Calculated properties

- CsK2As in Fm-3m: r2SCAN mass density 3.36 g/cm^3, decomposition energy (negative if stable) 3 meV per atom, cohesive energy per atom 1.76 eV atom⁻¹
- Sr2Pt2InH2 in C2/c, no spin: r2SCAN ΔH_f -0.78 eV atom⁻¹
- BeO3Si in R-3c: HSE06 calculated minimum vertical gap between the valence and conduction bands 8.12 eV
- CrFeH2O4 in Fdd2: r2SCAN net magnetization 0.38 μB/atom
- Na2FeO3 in C2: r2SCAN+U largest site-resolved magnetic moment 3.95 Bohr magnetons, saturation magnetisation μ_0M_s 0.00 T, energy gain of the FM state over the most stable alternative spin configuration -1 meV per magnetic atom
- LiMn2P in F-43m: r2SCAN largest site-resolved magnetic moment 3.36 Bohr magnetons, saturation magnetisation μ_0M_s 0.51 T, magnitude of the spin polarization at the Fermi level 100 %
- Bi2CdKO6 in P-1: r2SCAN+rVV10 shear elastic modulus 20 GPa, E 52 GPa
- MoNiO7W in R3: r2SCAN+U mass density 4.12 g/cm^3, decomposition energy (negative if stable) 65 meV per atom